Calculated properties

Ru(0001) surface with a (2×2) overlayer of O in hcp hollows at 0.25 ML coverage, band of the antisymmetric deformation of CH3 bonded to N (mixed with the umbrella of CH3 bonded to N; the 3rd highest in wavenumber of 3 such; one mode per cell) at the reacting site after the step SiMe3(NMe2) → SiMe3* + NMe2*, cell area 1.0 nm² | r²SCAN+rVV10 (remark: such values missed their lab check in r2SCAN+rVV10; the product may have lower forms) | harmonic wavenumber 1342 cm-1 | harmonic wavenumber with D in place of H 972 cm-1
Si in place of one Ti atom 4.2 Å below the TiN(100) surface | BEEF-vdW on rescaled rev-vdW-DF2 geometries (remark: the same calculation in rev-vdW-DF2 missed its lab check on pure metals; run without spin, though it may be magnetic) | substitution energy (Si taken from solid Si, Ti returned to solid Ti) 3.76 eV
single adatom of Cu at a step of type A (square microfacet) on Ag(111) | transition-state theory on PBEsol with r²SCAN+rVV10's prefactor (remark: the same calculation in r2SCAN+rVV10 missed its lab check on barriers) | rate per path of hopping on the terrace (25 °C) 6.1e+10 s⁻¹
(0001) face of beta-Si3N4 covered with 6.0 OH and 6.0 NH per nm², ordered monolayer of the aminosilane C10H12F5NSi (O-H* + R-SiMe2(NMe2) → O-SiMe2R* + HNMe2, R = pentafluorophenyl), coverage 2 molecules nm⁻², 1 per surface cell | r²SCAN+rVV10 on rev-vdW-DF2 geometries (remark: not checked against measurements; the uncoated surface has a lower, rebuilt form) | reaction energy per molecule (from the uncoated surface and the gas, negative if favourable) -1.24 eV